DFT results

- Sr2AcYO4I2 (space group No. 38): DFT-HSE06 (remark: doubtful: the cell and its end members may not have kept one structure) energy of mixing from SrAcO2I and SrYO2I in the I4mm structure -4.851 meV/atom